{"compound": "trigonal LiGaS2", "space_group": "P3m1, #156", "system": "(11-20) facet, 15.2 Å thick film", "method": "PBEsol", "surface energy [J/m2]": 0.2}